DFT results

formula & symmetry & method & result \\
\hline
orthorhombic YMg$_{14}$Sn & Amm2 & r2SCAN & density of states at the Fermi level with spin-orbit coupling 0.42 per eV per atom \\
monoclinic SrPd$_{3}$Bi$_{2}$ & C2/m & r2SCAN & density of states at the Fermi level with spin-orbit coupling 0.45 per eV per atom \\
rhombohedral Ca$_{3}$Pt$_{8}$Ge & R3m & r2SCAN & density of states at the Fermi level with spin-orbit coupling 0.56 per eV per atom \\
HfTaCN & R3m & r2SCAN & density of states at the Fermi level with spin-orbit coupling 0.29 per eV per atom; cohesive energy with SOC 7.72 eV per atom \\
BaTa12S16 & Cm & r2SCAN & density of states at the Fermi level with spin-orbit coupling 0.09 per eV per atom \\
trigonal TiTa$_{6}$Nb$_{2}$ & P-3m1 & r2SCAN & density of states at the Fermi level with spin-orbit coupling 1.27 per eV per atom; cohesive energy with SOC 6.92 eV per atom \\
orthorhombic Ac$_{2}$Pd$_{2}$Au & Cmmm & r2SCAN & density of states at the Fermi level with spin-orbit coupling 0.62 per eV per atom \\
AgCuSnF6 & P-31c & r2SCAN & density of states at the Fermi level with spin-orbit coupling 0.30 per eV per atom \\